InGaZnO4 (amorphous), O atom (neighbours Ga at 1.92 Å (which has 5 O), Zn at 1.92 Å (3 O), Zn at 1.97 Å (4 O); 3.32 Å from the defect) at an O vacancy (charge 0; the missing O was bonded to 1 In, 1 Ga and 2 Zn; nearest metals Ga at 1.8 Å, In at 2.3 Å, Zn at 2.5 Å, Zn at 2.5 Å and Zn at 3.2 Å) / r2SCAN with a full core hole (remark: such values missed their lab check; a learned potential made the glass) / O K-edge onset energy relative to that of the same atom in the defect-free cell: -0.03 eV / O K-edge XANES centroid shift (same atom, with defect minus without): -0.16 eV
amorphous SiO2 with 4.1 OH/nm², reaction O-H* + Si2Cl6 → O-SiCl3* + SiHCl3, 1.45 nm² slab cell, gas phase at 10 Pa / transition-state theory on rev-vdW-DF2//r2SCAN+rVV10 (remark: this method missed its lab check on sticking probabilities; a lower path may exist; one patch of a glass that a learned potential made; the slab has a lower form; with estimated vibrations) / log10 of the surface reaction rate constant relative to the adsorbed state, k in s⁻¹, T = 250 °C: -4.0